## ordered Ta0.5Nb2.5W2Al (space group I4mm)
PET-OMat-S (machine-learned potential) results
elastic constant C44: 59.12 GPa
Poisson's ratio (Voigt–Reuss–Hill average): 0.344
polycrystalline longitudinal sound velocity: 4.920 km s⁻¹
isotropic aggregate VS: 2.396 km s⁻¹
θD^el: 310.8 K

## ordered Cd0.125Hg0.375Zn0.5Se (space group P3m1), same cell size and shape as CdHg3Zn4S8
Stillinger-Weber (force field) results
elastic constant C44: 29.97 GPa
Poisson's ratio (Voigt–Reuss–Hill average): 0.370
polycrystalline longitudinal sound velocity: 4.093 km s⁻¹
isotropic aggregate VS: 1.859 km s⁻¹
θD^el: 221.8 K